Compound & Space group & Case & Method & Result \\
\hline
SrCoCuZn & R3m & - & MACE-MPA-0 (machine-learned potential) & Hill shear modulus 28.77 GPa; aggregate Young's modulus Y (VRH) 72.44 GPa; second-order elastic constant C$_{11}$ 132.7 GPa; second-order elastic constant C$_{12}$ 48.05 GPa; second-order elastic constant C$_{13}$ 10.90 GPa; second-order elastic constant C$_{33}$ 76.17 GPa \\
Ag$_3$AsO$_3$ & R3c & +0.75% biaxial strain in the (0001) plane & GGA-PBEsol & CBM effective mass 1.22 mₑ \\